MnOs2Al3 in Cmmm | HISS | calculated bandgap energy: 0.00 eV
intermetallic Ti3Zr in Cmmm | DFT-PBEsol | mean atomic volume: 18.1 Å^3/atom